Computed values

CHGNet 0.3.0 (machine-learned potential) gives orthorhombic ordered Hf0.5Zr0.5O2(010) surface in Pmmn (3.6 Å thick film) a surface energy γ of 0.69 J m-2. LDA gives rhombohedral NiFe(10-10) surface in R-3m (4.3 Å thick film) a magnetic moment of 1.74 μ_B/atom.